DFT results

| Crystal | Symmetry | Case | Functional | Remark | Result | experiment |
|---|---|---|---|---|---|---|
| HfGeSi2O8 | P2 | - | LAK | doubtful | harmonic average of the effective mass of holes over crystal directions 2.163 mₑ | - |
| InGaO3 | No. 148 | ε_[1-100] = -2.4%, uniaxial | revPBE | doubtful | harmonic average of the effective mass of holes over crystal directions 1.460 mₑ | - |
| Li2PbGeS4 | I-4 | -1% biaxial strain in the (001) plane | DFT (PBEsol) | - | harmonic average of the effective mass of holes over crystal directions 0.975 mₑ; strain energy per atom 0.485 meV per atom; mean in-plane normal stress in the tension-positive convention -0.296 GPa | - |
| 4H-silicon carbide | - | +1% (0001) biaxial strain | DFT (PBE) | - | harmonic average of the effective mass of holes over crystal directions 0.611 mₑ; strain energy per atom 3.667 meV per atom; mean in-plane normal stress in the tension-positive convention 5.567 GPa | unstrained SiC (4H, P63mc): hole mass = 1 m_e (density-of-states) |
| Hf2TiO6 | No. 71 | - | DFT (r2SCAN) | doubtful | harmonic average of the effective mass of holes over crystal directions 0.670 mₑ | - |
| Al4PAs3 | No. 25 | +2.25% equibiaxial strain in (001), other strain components zero | r2SCAN+D3(BJ) | - | harmonic average of the effective mass of holes over crystal directions 0.274 mₑ | - |
| Sn3S4Se2 | No. 164 | - | optB88-vdW | - | harmonic average of the effective mass of holes over crystal directions 0.684 mₑ | - |
| Y2GeSiO7 | No. 6 | - | DFT (PBEsol) | doubtful | harmonic average of the effective mass of holes over crystal directions 5.958 mₑ | - |